DFT results

Compound & Symmetry & Theory & Result \\
\hline
AsIr$_{3}$La$_{8}$Te$_{4}$ & R-3m & r²SCAN+rVV10 & La–Ir nearest-neighbor distance 2.93 Å; La–As nearest-neighbor distance 3.03 Å; La–Te nearest-neighbor distance 3.25 Å \\
HfNi5Pt6 & Cmmm & r²SCAN & size of the spin moment per platinum atom with spin-orbit interaction included 0.21 μ_B; net spin magnetic moment including spin–orbit interaction 4.96 μB per formula unit \\
Ac$_{2}$NpTe$_{6}$Tl$_{3}$ & C2/m & r²SCAN+rVV10 & net magnetization 0.10 T \\
HoInMg & P-62m & r²SCAN & color coordinate L* 82; a* coordinate in CIELAB color space -2; b* value 3; chroma (C*$_{ab}$) 4 \\